Simulation summary

oxidation of the Si-Si bond in the silicon cluster model Si(SiH3)2F-SiH3 by H2SO5 in aqueous solution, 3 extra explicit H2O, preassociated etchant at 1 mol/L, multistep oxidation by LC-ωPBE-D3(BJ)/SMD//B3LYP-D4 (remark: this method missed its lab check) => Gibbs energy of the reactant complex relative to the separated reactants (25 °C) 20.9 kJ/mol, Gibbs energy of the intermediate relative to the separated reactants (adduct, 25 °C) 87.1 kJ/mol, Gibbs energy of the second transition state relative to the separated reactants (Si-O forms, Si-Si breaks, O-O breaks and H transfer, 25 °C) 117.8 kJ/mol, Gibbs energy of the product complex relative to the separated reactants (25 °C) -496.5 kJ/mol
H3O⁺-mediated Si–O bond hydrolysis in Si(OH)2F–OSi(OH)3 (SiO2 cluster model) in aqueous solution, no additional explicit H2O molecules, 1 mol/L etchant, associative route by ωB97M-V/SMD//B3LYP-D4 (remark: this method missed its lab check; with so few waters the separated reactants lie too high, so the etchant seems too reactive) => Gibbs energy of the reactant complex relative to the separated reactants (25 °C) -6.4 kJ/mol, Gibbs energy of the first transition state relative to the separated reactants (Si-O forms and H transfer, 25 °C) 85.7 kJ/mol, Gibbs energy of the intermediate relative to the separated reactants (adduct, 25 °C) 56.1 kJ/mol, Gibbs energy of the second transition state relative to the separated reactants (Si-O breaks and H transfer, 25 °C) 73.3 kJ/mol, Gibbs energy of the product complex relative to the separated reactants (25 °C) 42.7 kJ/mol
WO2(OH)–OWO2OH + H2O (aqueous W–O cleavage, WO3 cluster model), model with 3 extra explicit waters, bond hydrolysis in pure water by ωB97M-V/C-PCM//B3LYP-D4 (remark: this method missed its lab check; includes the metal's uptake of water; the metal may hold too few waters; forms with a further bridge, which can be much lower, were left out) => Gibbs energy of the reactant complex relative to the separated reactants (25 °C) -79.2 kJ/mol, Gibbs energy of the transition state relative to the separated reactants (W-O breaks, 25 °C) -43.6 kJ/mol, Gibbs energy of the product complex relative to the separated reactants (25 °C) -44.9 kJ/mol
the aqueous cleavage of the Sn-O bond of Sn(CH3)2(OH)-OSn(OH)2CH3 (a cluster model of a tin-oxo resist) by HCl, 3 further explicit waters, etchant at 1 mol/L, its parts already together, a path on which the metal first binds the new group by PBE0-D3(BJ)/SMD//B3LYP-D4 (remark: this method missed its lab check; includes the metal's uptake of water; the metal may hold too few waters; forms with a further bridge, which can be much lower, were left out) => Gibbs energy of the reactant complex relative to the separated reactants (25 °C) -42.0 kJ/mol, Gibbs energy of the intermediate relative to the separated reactants (with the bond whole and a new group other than water on the metal, 25 °C) -44.8 kJ/mol, Gibbs energy of the product complex relative to the separated reactants (25 °C) -43.7 kJ/mol
reaction of F⁻ with the Si(SiH3)3–Br cluster model of halogen-etched Si that breaks the Si–Br bond in water, 1 further explicit water, etchant at 1 mol/L, associative path by DLPNO-CCSD(T)/CBS//B3LYP-D4 plus ωB97M-V/SMD solvation (remark: this method missed its lab check; with so few waters the separated reactants lie too high, so the etchant seems too reactive) => Gibbs energy of the reactant complex relative to the separated reactants (25 °C) 27.9 kJ/mol, Gibbs energy of the intermediate relative to the separated reactants (adduct, 25 °C) -73.8 kJ/mol, Gibbs energy of the product complex relative to the separated reactants (25 °C) -79.0 kJ/mol
HF-mediated Si–N bond cleavage in the Si(OH)3-NH2 cluster model of SiN_x in water, no additional explicit H2O molecules, 1 mol/L etchant, associative route by ωB97M-V/C-PCM//B3LYP-D4 (remark: this method missed its lab check) => Gibbs energy of the reactant complex relative to the separated reactants (25 °C) 5.7 kJ/mol, Gibbs energy of the first transition state relative to the separated reactants (Si-F forms, 25 °C) 19.8 kJ/mol, Gibbs energy of the intermediate relative to the separated reactants (adduct, 25 °C) -71.1 kJ/mol, Gibbs energy of the second transition state relative to the separated reactants (Si-N breaks, 25 °C) -55.9 kJ/mol, Gibbs energy of the product complex relative to the separated reactants (25 °C) -60.3 kJ/mol
the aqueous cleavage of the Sn-O bond of Sn(OH)3-OIn(OH)2(H2O) (a cluster model of an oxide of In, Ga, Zn or Sn, such as IGZO or ITO) by oxalic acid, 3 further explicit waters, etchant at 1 mol/L, a path on which the metal first binds the new group by LC-ωPBE-D3(BJ)/SMD//B3LYP-D4 (remark: this method missed its lab check; includes the metal's uptake of water; the metal may hold too few waters; forms with a further bridge, which can be much lower, were left out) => Gibbs energy of the reactant complex relative to the separated reactants (25 °C) -50.2 kJ/mol, Gibbs energy of the first transition state relative to the separated reactants (Sn-O forms, 25 °C) -41.8 kJ/mol, Gibbs energy of the intermediate relative to the separated reactants (with the bond whole and a new group other than water on the metal, 25 °C) -104.4 kJ/mol, Gibbs energy of the second transition state relative to the separated reactants (Sn-O breaks and H transfer, 25 °C) -30.8 kJ/mol, Gibbs energy of the product complex relative to the separated reactants (25 °C) -91.0 kJ/mol
Si–Si bond scission in Si(OH)3-Si(SiH3)2GeH3 (SiGe cluster model) by aqueous F⁻, 1 M etchant, 3 more waters treated explicitly, associative channel by ωB97M-V/SMD//B3LYP-D4 (remark: this method missed its lab check) => Gibbs energy of the reactant complex relative to the separated reactants (25 °C) 12.4 kJ/mol, Gibbs energy of the first transition state relative to the separated reactants (Si-F forms, 25 °C) 36.5 kJ/mol, Gibbs energy of the first intermediate relative to the separated reactants (adduct, 25 °C) 21.1 kJ/mol, Gibbs energy of the second transition state relative to the separated reactants (Si-Si breaks, 25 °C) 29.0 kJ/mol, Gibbs energy of the second intermediate relative to the separated reactants (with the bond broken and a new group on the center, 25 °C) -11.4 kJ/mol, Gibbs energy of the third transition state relative to the separated reactants (H transfer, 25 °C) 8.6 kJ/mol
Cd(OH)(H2O)2–SeH + H2O (aqueous Cd–Se cleavage, CdSe cluster model), model with 3 extra explicit waters, bond hydrolysis in pure water by r²SCAN-D4/SMD//B3LYP-D4 (remark: this method missed its lab check; includes the metal's uptake of water; the metal may hold too few waters) => Gibbs energy of the reactant complex relative to the separated reactants (25 °C) -16.5 kJ/mol, Gibbs energy of the transition state relative to the separated reactants (Cd-Se breaks, 25 °C) 40.0 kJ/mol, Gibbs energy of the product complex relative to the separated reactants (25 °C) 33.8 kJ/mol
aqueous oxidation of the Si-H bond of Si-H on the dimer of a nine-atom cage cut from Si(100) and capped with H (a cluster model of silicon) by H2O2 with F⁻, 3 extra explicit H2O, preassociated etchant at 1 mol/L, multistep oxidation by r²SCAN-D4/SMD//B3LYP-D4 (remark: this method missed its lab check) => Gibbs energy of the reactant complex relative to the separated reactants (25 °C) 21.9 kJ/mol, Gibbs energy of the first transition state relative to the separated reactants (Si-O forms and 2 H transfers, 25 °C) 73.4 kJ/mol, Gibbs energy of the intermediate relative to the separated reactants (adduct, 25 °C) 62.7 kJ/mol, Gibbs energy of the second transition state relative to the separated reactants (H-O forms, Si-H breaks, O-O breaks and H transfer, 25 °C) 79.6 kJ/mol, Gibbs energy of the product complex relative to the separated reactants (25 °C) -383.1 kJ/mol
F⁻ attack on a SiF3-NHSi(CH3)3 cluster representing SiCN with Si–N bond rupture in aqueous medium, 1 M etchant, 3 more waters treated explicitly, associative channel by ωB97M-V/SMD//B3LYP-D4 (remark: this method missed its lab check) => Gibbs energy of the reactant complex relative to the separated reactants (25 °C) 25.0 kJ/mol, Gibbs energy of the first transition state relative to the separated reactants (Si-F forms, 25 °C) 25.2 kJ/mol, Gibbs energy of the first intermediate relative to the separated reactants (adduct, 25 °C) -17.4 kJ/mol, Gibbs energy of the second transition state relative to the separated reactants (Si-O forms, 25 °C) 19.4 kJ/mol, Gibbs energy of the second intermediate relative to the separated reactants (adduct, 25 °C) 18.7 kJ/mol, Gibbs energy of the third transition state relative to the separated reactants (2 H transfers, 25 °C) 28.3 kJ/mol
Si-N bond breaking in silicon nitride (modeled by the cluster Si(NH2)2(OH)-N(SiH3)2) by an aqueous etchant of HF plus H3PO4, 3 additional explicit water molecules, 1 M preassociated etchant, associative pathway by LC-ωPBE-D3(BJ)/SMD//B3LYP-D4 (remark: this method missed its lab check) => Gibbs energy of the reactant complex relative to the separated reactants (25 °C) -7.2 kJ/mol, Gibbs energy of the first intermediate relative to the separated reactants (adduct, 25 °C) -31.8 kJ/mol, Gibbs energy of the second transition state relative to the separated reactants (2 H transfers, 25 °C) -13.8 kJ/mol, Gibbs energy of the second intermediate relative to the separated reactants (adduct, 25 °C) -69.3 kJ/mol, Gibbs energy of the third transition state relative to the separated reactants (Si-F forms and 2 H transfers, 25 °C) -27.1 kJ/mol, Gibbs energy of the third intermediate relative to the separated reactants (adduct, 25 °C) -102.8 kJ/mol
aqueous cleavage of the Ge-Ge bond of Ge(OGeH3)3-GeH3 (a cluster model of germanium under its native oxide) by F⁻, 1 M etchant, 3 more waters treated explicitly, associative channel by ωB97M-V/C-PCM//B3LYP-D4 (remark: this method missed its lab check) => Gibbs energy of the reactant complex relative to the separated reactants (25 °C) 38.9 kJ/mol, Gibbs energy of the first transition state relative to the separated reactants (Ge-F forms, 25 °C) 47.1 kJ/mol, Gibbs energy of the first intermediate relative to the separated reactants (adduct, 25 °C) 26.9 kJ/mol, Gibbs energy of the second intermediate relative to the separated reactants (with the bond broken and a new group on the center, 25 °C) 120.4 kJ/mol, Gibbs energy of the third intermediate relative to the separated reactants (with the bond broken and a new group on the center, 25 °C) 95.8 kJ/mol, Gibbs energy of the fourth transition state relative to the separated reactants (H transfer, 25 °C) 104.9 kJ/mol
Si–Si bond cleavage by water in the Si cluster model SiF3-SiH2SiH3 in the aqueous phase, 3 additional explicit water molecules, pure water, associative mechanism by DLPNO-CCSD(T)/CBS//B3LYP-D4 plus ωB97M-V/SMD solvation (remark: this method missed its lab check) => Gibbs energy of the reactant complex relative to the separated reactants (25 °C) 24.8 kJ/mol, Gibbs energy of the first transition state relative to the separated reactants (Si-O forms and H transfer, 25 °C) 54.2 kJ/mol, Gibbs energy of the intermediate relative to the separated reactants (adduct, 25 °C) 22.0 kJ/mol, Gibbs energy of the second transition state relative to the separated reactants (Si-Si breaks and 3 H transfers, 25 °C) 101.1 kJ/mol, Gibbs energy of the product complex relative to the separated reactants (25 °C) -81.0 kJ/mol
aqueous cleavage of the Si-O bond of SiF-O at a corner of the cube Si8O12, whose other corners bear H (a cluster model of SiO2) by HF, 1 M etchant, 3 more waters treated explicitly, associative channel by LC-ωPBE-D3(BJ)/SMD//B3LYP-D4 (remark: this method missed its lab check) => Gibbs energy of the reactant complex relative to the separated reactants (25 °C) 31.6 kJ/mol, Gibbs energy of the first transition state relative to the separated reactants (Si-F forms and 2 H transfers, 25 °C) 65.7 kJ/mol, Gibbs energy of the first intermediate relative to the separated reactants (adduct, 25 °C) 42.0 kJ/mol, Gibbs energy of the second transition state relative to the separated reactants (H transfer, 25 °C) 52.9 kJ/mol, Gibbs energy of the second intermediate relative to the separated reactants (adduct, 25 °C) 54.7 kJ/mol, Gibbs energy of the third transition state relative to the separated reactants (Si-O breaks, 25 °C) 57.6 kJ/mol
Si–H bond-breaking reaction of the model silicon cluster Si(SiH3)3-H with OH⁻ in water, 1 M etchant, 2 more waters treated explicitly, associative channel by DLPNO-CCSD(T)/CBS//B3LYP-D4 plus ωB97M-V/SMD solvation (remark: this method missed its lab check) => Gibbs energy of the reactant complex relative to the separated reactants (25 °C) 32.7 kJ/mol, Gibbs energy of the first transition state relative to the separated reactants (Si-O forms, 25 °C) 45.8 kJ/mol, Gibbs energy of the first intermediate relative to the separated reactants (adduct, 25 °C) 26.3 kJ/mol, Gibbs energy of the second transition state relative to the separated reactants (Si-H breaks, 25 °C) 75.6 kJ/mol, Gibbs energy of the second intermediate relative to the separated reactants (with the bond broken and a new group on the center, 25 °C) 59.3 kJ/mol, Gibbs energy of the product complex relative to the separated reactants (25 °C) -52.7 kJ/mol
the aqueous cleavage of the Ti-O bond of Ti(OH)3-OTi(OH)3 (a cluster model of TiO2) by HBr, 3 further explicit waters, etchant at 1 mol/L, its parts already together, a path on which the metal first binds the new group by r²SCAN-D4/SMD//B3LYP-D4 (remark: this method missed its lab check; includes the metal's uptake of water; the metal may hold too few waters; forms with a further bridge, which can be much lower, were left out) => Gibbs energy of the reactant complex relative to the separated reactants (25 °C) -31.4 kJ/mol, Gibbs energy of the first transition state relative to the separated reactants (Ti-Br forms, 25 °C) 12.0 kJ/mol, Gibbs energy of the intermediate relative to the separated reactants (with the bond whole and a new group other than water on the metal, 25 °C) 13.1 kJ/mol, Gibbs energy of the product complex relative to the separated reactants (25 °C) 17.5 kJ/mol
the aqueous cleavage of the Al-N bond of Al(OH)F(H2O)-NHAl(OH)2(H2O) (a cluster model of AlN) by H3PO4, 3 further explicit waters, etchant at 1 mol/L, a path on which the metal first binds the new group by r²SCAN-D4/SMD//B3LYP-D4 (remark: this method missed its lab check; includes the metal's uptake of water; the metal may hold too few waters; forms with a further bridge, which can be much lower, were left out) => Gibbs energy of the reactant complex relative to the separated reactants (25 °C) -40.5 kJ/mol, Gibbs energy of the first transition state relative to the separated reactants (Al-O forms, 25 °C) -22.1 kJ/mol, Gibbs energy of the intermediate relative to the separated reactants (with the bond whole and a new group other than water on the metal, 25 °C) -79.9 kJ/mol, Gibbs energy of the product complex relative to the separated reactants (25 °C) -124.8 kJ/mol
aqueous cleavage of the Si-C bond of Si(OH)2-CH2 in the ring Si(OH)2CH2(SiH2CH2) (a cluster model of SiC or SiCO) by water, 3 additional explicit water molecules, pure water, direct pathway without an adduct by ωB97M-V/C-PCM//B3LYP-D4 (remark: this method missed its lab check) => Gibbs energy of the reactant complex relative to the separated reactants (25 °C) 12.2 kJ/mol, Gibbs energy of the transition state relative to the separated reactants (Si-O forms, Si-C breaks and 4 H transfers, 25 °C) 128.0 kJ/mol, Gibbs energy of the product complex relative to the separated reactants (25 °C) -146.6 kJ/mol
reaction in water in which H2O2, acting with HF, oxidizes the Ge–Si bond of Ge(OH)3-SiH3 (a molecular model of SiGe), 3 extra explicit H2O, preassociated etchant at 1 mol/L, multistep oxidation by r²SCAN-D4/SMD//B3LYP-D4 (remark: this method missed its lab check) => Gibbs energy of the reactant complex relative to the separated reactants (25 °C) 9.8 kJ/mol, Gibbs energy of the first transition state relative to the separated reactants (Si-F forms and 2 H transfers, 25 °C) 35.6 kJ/mol, Gibbs energy of the first intermediate relative to the separated reactants (with the bond whole, 25 °C) 8.4 kJ/mol, Gibbs energy of the second intermediate relative to the separated reactants (with the bond broken and nothing in its place, 25 °C) 3.9 kJ/mol, Gibbs energy of the third intermediate relative to the separated reactants (with the bond broken and nothing in its place, 25 °C) -16.6 kJ/mol, Gibbs energy of the fourth transition state relative to the separated reactants (Ge-O forms, O-O breaks and 2 H transfers, 25 °C) 15.8 kJ/mol
Si–Ge bond oxidation in SiH2(GeH3)-GeH3 (SiGe cluster model) by aqueous H2O2, 6 extra explicit H2O, [etchant] = 1 M, multistep oxidation pathway by PBE0-D3(BJ)/SMD//B3LYP-D4 (remark: this method missed its lab check) => Gibbs energy of the reactant complex relative to the separated reactants (25 °C) 28.3 kJ/mol, Gibbs energy of the intermediate relative to the separated reactants (adduct, 25 °C) 86.0 kJ/mol, Gibbs energy of the second transition state relative to the separated reactants (Ge-O forms, Si-Ge breaks, O-O breaks and 3 H transfers, 25 °C) 109.0 kJ/mol
aqueous cleavage of the Si-H bond of SiH2(CH3)-H (a cluster model of hydrogen-rich SiC or SiCO) by HF, explicit solvation by 3 extra waters, 1 molar etchant, direct channel, not via an adduct by ωB97M-V/C-PCM//B3LYP-D4 (remark: this method missed its lab check) => Gibbs energy of the reactant complex relative to the separated reactants (25 °C) 29.6 kJ/mol, Gibbs energy of the transition state relative to the separated reactants (Si-F forms, Si-H breaks and 4 H transfers, 25 °C) 106.3 kJ/mol, Gibbs energy of the product complex relative to the separated reactants (25 °C) -55.5 kJ/mol
the aqueous cleavage of the Al-N bond of AlCl2(H2O)-NHAl(OH)2(H2O) (a cluster model of AlN) by HF, 3 further explicit waters, etchant at 1 mol/L, a path on which the metal first binds the new group by PBE0-D3(BJ)/SMD//B3LYP-D4 (remark: this method missed its lab check; includes the metal's uptake of water; the metal may hold too few waters; forms with a further bridge, which can be much lower, were left out) => Gibbs energy of the reactant complex relative to the separated reactants (25 °C) -14.8 kJ/mol, Gibbs energy of the first transition state relative to the separated reactants (Al-F forms and H transfer, 25 °C) 11.3 kJ/mol, Gibbs energy of the intermediate relative to the separated reactants (with the bond whole and a new group other than water on the metal, 25 °C) -33.9 kJ/mol, Gibbs energy of the second transition state relative to the separated reactants (Al-N breaks, 25 °C) 15.1 kJ/mol, Gibbs energy of the product complex relative to the separated reactants (25 °C) -83.8 kJ/mol
the aqueous cleavage of the Ge-Ge bond of Ge(GeH3)(OH)2-GeH3 (a cluster model of germanium) by HF2⁻, 4 further explicit waters, etchant at 1 mol/L, associative path by ωB97M-V/C-PCM//B3LYP-D4 (remark: this method missed its lab check) => Gibbs energy of the reactant complex relative to the separated reactants (25 °C) 10.4 kJ/mol, Gibbs energy of the first transition state relative to the separated reactants (Ge-F forms, 25 °C) 54.4 kJ/mol, Gibbs energy of the first intermediate relative to the separated reactants (adduct, 25 °C) 31.2 kJ/mol, Gibbs energy of the second transition state relative to the separated reactants (Ge-Ge breaks and H transfer, 25 °C) 99.0 kJ/mol, Gibbs energy of the second intermediate relative to the separated reactants (with the bond broken and a new group on the center, 25 °C) 99.0 kJ/mol, Gibbs energy of the third transition state relative to the separated reactants (H transfer, 25 °C) 111.9 kJ/mol
cleavage of the Ge–Si bond by aqueous HF2⁻ in the GeH2(SiH3)-SiH3 cluster model of SiGe, no extra explicit waters, [etchant] = 1 mol/L, direct path with no adduct formed by PBE0-D3(BJ)/SMD//B3LYP-D4 (remark: this method missed its lab check; with so few waters the separated reactants lie too high, so the etchant seems too reactive) => Gibbs energy of the reactant complex relative to the separated reactants (25 °C) 30.0 kJ/mol, Gibbs energy of the transition state relative to the separated reactants (2 Ge-F bonds form, Ge-Si breaks and H transfer, 25 °C) 146.2 kJ/mol, Gibbs energy of the product complex relative to the separated reactants (25 °C) 41.9 kJ/mol
aqueous HF-mediated cleavage of Si-O in SiF3-OAl(OH)3⁻, a cluster mimicking Al silicate, 1 M etchant, 3 more waters treated explicitly, associative channel by LC-ωPBE-D3(BJ)/SMD//B3LYP-D4 (remark: this method missed its lab check; includes the metal's uptake of water; the metal may hold too few waters; forms with a further bridge, which can be much lower, were left out) => Gibbs energy of the reactant complex relative to the separated reactants (25 °C) 1.8 kJ/mol, Gibbs energy of the first transition state relative to the separated reactants (Si-F forms, 25 °C) 23.4 kJ/mol, Gibbs energy of the first intermediate relative to the separated reactants (adduct, 25 °C) -8.8 kJ/mol, Gibbs energy of the second transition state relative to the separated reactants (2 H transfers, 25 °C) 5.1 kJ/mol, Gibbs energy of the second intermediate relative to the separated reactants (adduct, 25 °C) -0.7 kJ/mol, Gibbs energy of the third transition state relative to the separated reactants (Si-O forms, 25 °C) 12.7 kJ/mol
breaking of the silicon–germanium bond of Si(GeH3)3-GeH3, a cluster mimicking SiGe, by the F⁻ anion with the NH4⁺ cation in water, 3 additional explicit water molecules, 1 M preassociated etchant, associative pathway by r²SCAN-D4/SMD//B3LYP-D4 (remark: this method missed its lab check) => Gibbs energy of the reactant complex relative to the separated reactants (25 °C) 27.6 kJ/mol, Gibbs energy of the first transition state relative to the separated reactants (Si-F forms, 25 °C) 82.9 kJ/mol, Gibbs energy of the first intermediate relative to the separated reactants (adduct, 25 °C) 67.8 kJ/mol, Gibbs energy of the second transition state relative to the separated reactants (Si-Ge breaks, 25 °C) 101.0 kJ/mol, Gibbs energy of the second intermediate relative to the separated reactants (with the bond broken and a new group on the center, 25 °C) 94.6 kJ/mol, Gibbs energy of the third transition state relative to the separated reactants (2 H transfers, 25 °C) 115.2 kJ/mol
breaking of the In-N bond in a cluster model of InN, In(NH2)2(NH3)-NHIn(NH2)2(NH3), by HF with H3O⁺ participation in the aqueous phase, microsolvated by 3 additional H2O, c(preassociated etchant) = 1 mol/L, entering ligand first adds to the metal center by PBE0-D3(BJ)/SMD//B3LYP-D4 (remark: this method missed its lab check; includes the metal's uptake of water; the metal may hold too few waters; forms with a further bridge, which can be much lower, were left out) => Gibbs energy of the reactant complex relative to the separated reactants (25 °C) -387.5 kJ/mol, Gibbs energy of the first transition state relative to the separated reactants (In-F forms, 25 °C) -357.5 kJ/mol, Gibbs energy of the intermediate relative to the separated reactants (with the bond whole and a new group other than water on the metal, 25 °C) -403.5 kJ/mol, Gibbs energy of the second transition state relative to the separated reactants (In-N breaks, 25 °C) -324.0 kJ/mol, Gibbs energy of the product complex relative to the separated reactants (25 °C) -393.5 kJ/mol
cleavage of the Mo–O bond by aqueous HF2⁻ in the MoO2(OH)-OMoO2OH cluster model of MoO3, with 2 extra explicit water molecules and 1 M etchant, route where the new group first attaches to the metal by LC-ωPBE-D3(BJ)/SMD//B3LYP-D4 (remark: this method missed its lab check; includes the metal's uptake of water; the metal may hold too few waters; forms with a further bridge, which can be much lower, were left out) => Gibbs energy of the reactant complex relative to the separated reactants (25 °C) -13.6 kJ/mol, Gibbs energy of the first transition state relative to the separated reactants (Mo-F forms, 25 °C) -5.2 kJ/mol, Gibbs energy of the first intermediate relative to the separated reactants (with the bond whole and a new group other than water on the metal, 25 °C) -32.3 kJ/mol, Gibbs energy of the second transition state relative to the separated reactants (Mo-F forms and H transfer, 25 °C) -17.0 kJ/mol, Gibbs energy of the second intermediate relative to the separated reactants (with the bond whole and a new group other than water on the metal, 25 °C) -32.2 kJ/mol, Gibbs energy of the third transition state relative to the separated reactants (H transfer, 25 °C) -23.4 kJ/mol
aqueous Si(OH)F2-OSiH3 + HF reaction (Si–O cleavage, SiO2 cluster model), 1 M etchant, 4 more waters treated explicitly, associative channel by DLPNO-CCSD(T)/CBS//B3LYP-D4 plus ωB97M-V/SMD solvation (remark: this method missed its lab check) => Gibbs energy of the reactant complex relative to the separated reactants (25 °C) 24.6 kJ/mol, Gibbs energy of the first transition state relative to the separated reactants (Si-F forms and H transfer, 25 °C) 49.1 kJ/mol, Gibbs energy of the intermediate relative to the separated reactants (adduct, 25 °C) 12.5 kJ/mol, Gibbs energy of the second transition state relative to the separated reactants (Si-O breaks and H transfer, 25 °C) 33.3 kJ/mol, Gibbs energy of the product complex relative to the separated reactants (25 °C) 26.4 kJ/mol
the aqueous cleavage of the Si-N bond of SiF3-NHSiH3 (a cluster model of silicon nitride) by OH⁻, 2 further explicit waters, etchant at 1 mol/L, associative path by ωB97M-V/SMD//B3LYP-D4 (remark: this method missed its lab check) => Gibbs energy of the reactant complex relative to the separated reactants (25 °C) -3.1 kJ/mol, Gibbs energy of the first transition state relative to the separated reactants (Si-O forms and H transfer, 25 °C) 20.7 kJ/mol, Gibbs energy of the first intermediate relative to the separated reactants (adduct, 25 °C) -86.1 kJ/mol, Gibbs energy of the second transition state relative to the separated reactants (H transfer, 25 °C) -22.3 kJ/mol, Gibbs energy of the second intermediate relative to the separated reactants (adduct, 25 °C) -26.4 kJ/mol, Gibbs energy of the product complex relative to the separated reactants (25 °C) -107.8 kJ/mol
HF-mediated Si–N bond cleavage in the Si(NH2)3-NH2 cluster model of SiN_x in water, 1 M etchant, 6 more waters treated explicitly, associative channel by LC-ωPBE-D3(BJ)/SMD//B3LYP-D4 (remark: this method missed its lab check) => Gibbs energy of the reactant complex relative to the separated reactants (25 °C) -12.0 kJ/mol, Gibbs energy of the first transition state relative to the separated reactants (Si-F forms, 25 °C) 11.8 kJ/mol, Gibbs energy of the intermediate relative to the separated reactants (adduct, 25 °C) -45.8 kJ/mol, Gibbs energy of the second transition state relative to the separated reactants (Si-N breaks, 25 °C) -22.0 kJ/mol, Gibbs energy of the product complex relative to the separated reactants (25 °C) -97.6 kJ/mol